[LAK on r2SCAN geometries] amorphous ternary oxide containing indium and zinc in a mole ratio of 5 to 1, In atom (bonded to 7 O; to 6 O without the defect; 3.19 Å from the defect) at an O vacancy holding one H (charge -1; as H on metal; the missing O was bonded to 3 In; nearest metals In at 1.9 Å, In at 2.0 Å, In at 2.4 Å, In at 2.7 Å and Zn at 4.0 Å) (remark: such values missed their lab check, which had only other elements; a learned potential made the glass; the structure isn't a minimum in HSE06; it may ionize in a larger cell; metals trap two of the electrons, and in HSE06 such forms are almost never as stable as charge +1): ¹¹⁵In quadrupolar coupling constant C_Q = 212 MHz
[DFT (r2SCAN)] V_O near the Al₂O₃/GaN(0001) interface, amorphous Al₂O₃ on GaN(0001) (Ga face), interface no. 1, 4.8 Å from the interface into the Al₂O₃, site with 3 Al nearest neighbours (remark: one site in one model; not converged with the cell's size; a lower structure may be missing; the same calculation in HSE06 missed its lab check): Hubbard U of the defect level, U_eff, with q = +1 as the middle charge state = -0.69 eV
[transition-state theory on r2SCAN+rVV10] amorphous SiO2 with 4.1 OH per nm², tetrakis(tert-butoxo)hafnium adsorbed on a full inhibitor layer of (dimethylamino)trimethylsilane (bound by SiMe3(NMe2) + H* → SiC3H9* + C2H7N; 2.8 per nm²), 1.45 nm² cell (remark: not checked against measurements; one patch of a glass that a learned potential made; the slab has a lower form; with estimated vibrations): 150 °C rate constant for desorption as the intact molecule, as log10(k/s⁻¹) = 12.4
[ωB97X-D3(BJ)] gaseous RuHCl⁻, quartet, anion of: chlorohydridoruthenium: net Hirshfeld charge on the Ru atom = -0.22 e, net Hirshfeld charge on the H atom = -0.27 e, net Hirshfeld charge on the Cl atom = -0.51 e, Hirshfeld ρ_s(Ru) = 2.86, Hirshfeld ρ_s(H) = 0.03, Hirshfeld ρ_s(Cl) = 0.11
[r2SCAN+rVV10] monoclinic HfO₂(1̄11) hydroxylated to 2.3 bridged and 2.3 terminal OH groups/nm², N atom (bonded to 2 C and Hf; accepting an H bond from O; one of 2 alike) of intact adsorbed HfCp(NMe2)3, adsorption density 0.76 nm⁻²: shortest N–C bond = 1.45 angstrom, longest N–C bond length = 1.46 angstrom, r(N-Hf) = 2.05 angstrom, H-to-acceptor distance in the hydrogen bond received from oxygen = 2.12 angstrom, vertical distance above the highest heavy atom of the adsorbate-free surface = 2.2 angstrom
[B3LYP-D4/C-PCM with no outer waters] [Pb(NH₃)₄(H₂O)]²⁺ in aqueous solution, roughly square pyramidal, singlet: highest normal-mode frequency (harmonic) = 3845 cm^-1
[ωB97M-V//ωB97X-D3(BJ)] gaseous TaCl⁻, anion of: tantalum monochloride: multiplicity of the electronic ground state = 4
[PBE0-D3(BJ)/SMD//B3LYP-D4] HF₂⁻-induced Si–C bond scission in Si(OSiH₃)₃–CH₃ (low-k OSG cluster model) in aqueous solution, 3 extra explicit H2O, [etchant] = 1 M, associative pathway (remark: this method missed its lab check; the change with temperature is unreliable): log10 of the pseudo-first-order Eyring rate constant per bond in s⁻¹ at 80 °C and 1 mol/L etchant = -13.4
[rev-vdW-DF2] crystalline AlCl₃, sheet structure in C2/m, primitive cell of 2 formula units: mass per unit volume = 2.490 g/cc, cell edge length parallel to the unique axis = 10.289 angstrom, Γ-point frequency of the lowest optical branch = 113 cm^-1
[optB88-vdW//r2SCAN+rVV10] Si(100)-(2×1), with one H on each dimer atom, reaction Si-H* + MoO2Cl2 → Si-MoO2Cl* + HCl (with one of its O inserted into a bond of the surface), 1.18 nm² cell (remark: r2SCAN+rVV10 missed its lab check on barriers; a lower, reacted state exists; a spin crossing wasn't calculated; a structure isn't fully relaxed; other bonds change too; the saddle may be that of another motion): activation barrier relative to the adsorbed state = 1.10 eV
[r2SCAN+rVV10] HfAl₂O₅ in the amorphous state, one He atom, lowest-energy interstitial site of one cell, centre 2.28 Å from the nearest pristine host atom, shortest contact with the host He···O 2.36 Å, static configuration (remark: a learned potential made the glass): harmonic wavenumber ν̃ of the highest-frequency guest mode in a rigid glass matrix = 440 cm^-1, 2nd highest harmonic vibrational wavenumber of the guest in the rigid glass = 300 cm^-1, ω_harm of the guest (3rd highest mode, fixed host) = 210 cm^-1
[DFT (r2SCAN)] monoclinic HfZrO₄ (P2₁, #4), N_O center, ordered alloy, substitution at a 2a site surrounded by 2 zirconium, 1 hafnium and 1 oxygen atoms, on average 2.21 Å away: QTAIM charge of the N atom with the defect in the +5 charge state = 0.37 e, QTAIM charge of the N atom with the defect in the +4 charge state = 0.05 e, QTAIM charge of the N atom with the defect in the +3 charge state = -0.26 e, QTAIM charge of the N atom with the defect in the +2 charge state = -0.51 e, QTAIM charge of the N atom with the defect in the +1 charge state = -1.00 e, QTAIM charge of the N atom with the defect in the 0 charge state = -1.27 e
[DFT (r2SCAN)] polar orthorhombic HfO₂ (space group 29) with a cation-site Ti fraction of 6.25%, coherent with the (001) plane of the polar phase at -2% biaxial strain, in its own most stable orientation, one SQS supercell (Hf₃₀Ti₂O₆₄) (remark: not checked against measurements): total energy difference with respect to the Pca2_1 ferroelectric film = -18.5 meV per formula unit
[DFT (r2SCAN)] 4H-SiC (P6₃mc, #186), P_Si–Hᵢ complex, 4H polytype, charge 0, Cs symmetry, local vibrational mode: the highest of 5: harm. freq. = 1588 cm^-1, harmonic LVM frequency ω after D-for-H substitution at the defect = 1154 cm^-1
[DD-RSH-CAM] rutile SnO2 (P42/mnm), Er on Sn's site (remark: a lower state may be missing; this method missed its lab check on levels): ZPL position for electron capture by a center of charge 0 = 2.39 eV, relaxation energy for electron capture in charge state 0 = 1.33 eV, mean phonon energy of the q → q − 1 electron-capture transition with q = 0 = 47 meV, lower bound to the Huang-Rhys S factor for electron capture at a centre in charge state 0 = 28.5, classical electron capture barrier for charge state 0 = 0.21 eV, peak emission energy E_em for electron capture at charge 0 (if radiative) = 1.06 eV
[scalar-relativistic Hartree-Fock] lutetium–thallium neutral-atom pair in isolation, ΔE = E_pair − ΣE_atom, lowest electronic state identified (remark: not checked against measurements): interaction energy at a separation of 0.45 Å = 7623.9 eV, interaction energy at a separation of 0.5 Å = 5360.1 eV, interaction energy at a separation of 0.6 Å = 2723.3 eV, interaction energy at a separation of 0.7 Å = 1501.1 eV, interaction energy at a separation of 0.8 Å = 866.9 eV, interaction energy at a separation of 0.9 Å = 519.1 eV
[B3LYP-D4/C-PCM with 12 explicit outer waters] [ZrF₃(OH)(H₂O)₄] in water, triangular dodecahedron, spin multiplicity 1: mean bond length ⟨Zr–F⟩ = 2.063 angstrom, mean Zr–O(hydroxido) bond length = 2.064 angstrom, mean Zr–O(aqua) distance = 2.372 angstrom, number of hydrogen bonds donated to outer-sphere water molecules = 7, no. of H-bonds accepted from outer H₂O = 8
[DFT (r2SCAN)] Te grain-boundary diffusion in fcc Ag along the Σ5 (310)[001] symmetric tilt boundary (remark: this method missed its lab check): energy barrier for migration along [001] of the pair formed by Te on an Ag site and an Ag vacancy = 0.76 eV, energy barrier for migration along [13̄0] of the pair formed by Te on an Ag site and an Ag vacancy = 0.87 eV, energy barrier for Te interstitial or interstitialcy migration along [001] = 0.57 eV, energy barrier for Te interstitial or interstitialcy migration along [13̄0] = 0.69 eV
[rev-vdW-DF2] bond scission of adsorbed N₂H₄ that gives NH₂NH* and H* on iridium (111) (remark: this method missed its lab check): energy barrier for the surface reaction from the adsorbed initial state = 0.69 eV, transition-state energy relative to the gas-phase reactant = -1.04 eV
[DFT (r2SCAN)] an O vacancy with 2 N in place of 2 O beside it near the interface of amorphous SiO2 on amorphous InGaZnO4 (model 2), 0.4 Å into the amorphous SiO2 from interface 1 (remark: one site in one model; includes a wider rearrangement of the stack; not checked against measurements): ΔE of passivation exchanging atoms with molecular N₂ and O₂ (negative means exothermic), E_F = midgap of amorphous InGaZnO₄ = 7.15 eV
[r2SCAN+rVV10//rev-vdW-DF2] elementary step CHCCH* + * → CHC* + CH* on Rh(211) (remark: not checked against measurements; the slab's lower magnetic state isn't used): reaction energy for separately adsorbed reactants and products = -0.85 eV
[r2SCAN+rVV10] Nd-doped monoclinic ZrO₂ (P21/c) with Nd on 12.5% of cation sites and charge-compensating vacancies on 3.12% of O sites, cell and ions relaxed to zero stress, single Zr₂₈Nd₄O₆₂ SQS cell (remark: not checked against measurements): pseudocubic lattice parameter, shortest axis = 5.196 angstrom, pseudocubic lattice parameter b_pc, with a_pc ≤ b_pc ≤ c_pc = 5.264 angstrom, max(a_pc, b_pc, c_pc) = 5.343 angstrom
[DFT (LDA)] Ca/Si co-substituted wurtzite AlN with cation-site fractions of 4.17% Ca and 4.17% Si, unstressed, one Al₄₄Ca₂Si₂N₄₈ SQS, uniform polarity inversion across the flat-layer hexagonal state (remark: not checked against measurements): polarization switching barrier = 208.9 meV per formula unit, reaction energy of polarization switching, E_final − E_initial, without dopant rearrangement = 2.6 meV per formula unit, c-axis spontaneous polarization, half the polarization change on switching = 134.6 μC cm⁻²
[DFT (r2SCAN)] InGaZnO₄ in the amorphous state, O atom (bonded to 2 In and 2 Zn; 3.79 Å from the defect) at an O vacancy (charge +2; the missing O was bonded to 1 In and 2 Zn; nearest metals In at 2.2 Å, Zn at 2.4 Å, Zn at 2.5 Å, Ga at 2.7 Å and Ga at 2.8 Å) (remark: such values missed their lab check; a learned potential made the glass): ¹⁷O quadrupole coupling constant (C_Q) = 3.29 MHz, η_Q = 0.20